{"formula": "thermal ALD of NiSi on Ni/Si-terminated NiSi(010) (axes b < a < c) from Ni(CH2CHCH2)2, then SiH4, then H2", "case": "doses: 10 Pa for 2 s then 100 Pa for 10 s then 100 Pa for 10 s, with 5 s purges", "xc": "a mean-field microkinetic model on r2SCAN+rVV10//rev-vdW-DF2 (worse than guessing on published processes)", "remark": "this model missed its lab check; growth from the precursor alone may be false; the precursor already loosens a ligand as it lands; the model has no sink for the precursor's carbon, so any that stays limits growth; saturation is unsure, as dense layers rebuild the surface; unlimited, CVD-like growth from an endless supply of gas, off the film's composition, with solid C favoured", "net Ni growth per cycle (300 °C) [atoms/nm²]": 10, "net Si growth per cycle (300 °C) [atoms/nm²]": 20, "net Ni growth per cycle (400 °C) [atoms/nm²]": 2000, "net Si growth per cycle (400 °C) [atoms/nm²]": 4000}
{"formula": "thermal ALD of Ni on Ni(111) from Ni(tmeda)Cl2, then O2, then H2", "case": "doses: 10 Pa for 2 s then 100 Pa for 10 s then 100 Pa for 10 s, with 5 s purges, tmeda: tetramethylethylenediamine", "xc": "a mean-field microkinetic model on RPBE//rev-vdW-DF2 (worse than guessing on published processes)", "remark": "this model missed its lab check; the model has no sink for the precursor's carbon, so any that stays limits growth; the precursor may be bound too weakly, as this method favours another spin; no growth of Ni; that may be false, as this functional puts deposition too far uphill", "net Ni growth per cycle (100 °C) [atoms/nm²]": 0.00}